Computed values

At the r2SCAN meta-GGA level, P4Te3 (R-3m, rhombohedral) shows a volume of 23 Å³ per atom.
According to HSE06 hybrid DFT, ordered Cd0.5Zn0.5SiO3 (P3m1, trigonal) has a computed band gap of 1.7 eV.
According to r²SCAN+D3(BJ), ordered W0.5Mo0.5STe (P-3m1, trigonal) has a volume of 21 Å³ per atom.
According to HSEsol, ZnTl3AsSe4 (P1, triclinic) ((001)-plane biaxial strain: +1%, cell clamped out of plane) has a computed smallest direct gap of 0.687 eV.
At the DFT (PBEsol) level, NiAgB2Br8 (P-3m1, trigonal) shows a formation energy of -0.3 eV per atom.
At the r2SCAN meta-GGA level, CrV3P4 (Pm, monoclinic) shows a formation energy of -0.8 eV per atom.
At the DFT (PBEsol) level, MoCr5AlGa (Pmm2, orthorhombic) (biaxially strained by -2.4% in the (001) plane) shows a density of states within about 0.2 eV of the Fermi level of 0.668 states/eV per atom, an energy relative to the unstrained cell of 23.09 meV/atom and a mean in-plane stress, positive in tension of -12.90 GPa.
According to DFT-LDA, Ag2FeCuAs2O8 (P-4) has a magnetic moment of 0.3 μB per atom.
According to r2SCAN meta-GGA, Ag3GeS4 (Pmn21) has a lattice constant a of 7.781 Å, a lattice constant b of 6.883 Å, a lattice constant c of 6.653 Å, a density of 4.889 g/cm³, a mean distance to the nearest neighbour of 2.332 Å and a shortest distance from Ge to its first shell of neighbours of 2.229 Å.
At the r2SCAN meta-GGA level, ordered Mg0.5Cd0.25Hg0.25Se (I-42m, tetragonal) shows a volume of 28 Å³ per atom.
At the DFT (PBEsol) level, CdHfF6 (P-3, trigonal) shows a formation energy of -3.0 eV per atom.
At the HSE06 hybrid DFT level, Rb2VF4 (I4/mmm) (spins parallel) shows a computed band gap of 2.8 eV.
According to r2SCAN meta-GGA, LaYFe2CGe2 (Cm) (+1% uniaxial strain along [100]) has a lattice constant a of 11.00 Å, a lattice constant b of 4.022 Å, a lattice constant c of 7.033 Å, a density of 6.815 g/cm³, a mean distance to the nearest neighbour of 2.193 Å and a shortest distance from La to its first shell of neighbours of 2.722 Å.
At the r²SCAN+rVV10 level, MgTeMoO6 (P2_12_12, orthorhombic) shows a longest distance from Mo to its first shell of neighbours of 1.860 Å.
At the rMS-RPBEl level, Ti4Ru3Al (Pmmm) (remark: doubtful: it includes the strain energy of another functional's geometry) shows a formation energy of -0.7 eV per atom.
At the r²SCAN+D3(BJ) level, PdAgBr6 (C2/m, monoclinic) (biaxially strained by +1.5% in the (001) plane) shows a density of states within about 0.2 eV of the Fermi level of 0.353 states/eV per atom, an energy relative to the unstrained cell of 0.909 meV/atom and a mean in-plane stress, positive in tension of 0.375 GPa.
According to vdW-DF3-opt2, CH4N2Se (P-421m) (+2% biaxial strain in the (001) plane) has a computed smallest direct gap of 3.504 eV.
At the r²SCAN+rVV10 level, ordered ScRh2Sn0.5Ge0.5 (P4/nmm, tetragonal) shows a formation energy of -1.0 eV per atom.
According to TM, LaNiO3 (R-3c) (+2.4% uniaxial strain along [1-100]) (remark: doubtful: the differences between the cells may be largely numerical noise or rounding) has a density of states within about 0.2 eV of the Fermi level of 0.307 states/eV per atom.
At the HSE06 hybrid DFT level, TiSiC2 (Pmc2_1, orthorhombic) (remark: doubtful: it includes the strain energy of another functional's geometry) shows a formation energy of -0.2 eV per atom.
According to HSE12, Lu2C2N4O (C2/c) has a computed smallest direct gap of 5.553 eV.
At the MACE-MPA-0 (machine-learned potential) level, ordered PtSn0.5Ge0.5Se (P2_1, monoclinic) (biaxially strained by -3% in the (001) plane) shows an energy relative to the unstrained cell of 24.68 meV/atom and a mean in-plane stress, positive in tension of -6.883 GPa.
According to AM05+SOC, Ti4IrCo (P4/mmm, tetragonal) (+1.2% shear deformation between [100] and [001]) (remark: doubtful: the run may have ended in a false, metastable or unconverged electronic or spin state) has a largest spin moment on one atom of 0.081 μB and a largest orbital moment on one atom, in size of 0.005 μB.
At the GAM level, CsMnCl3 (Pm-3m) shows a hole mass (harmonic mean over directions) of 1.204 m_e and a largest spin moment on one atom of 4.530 μB.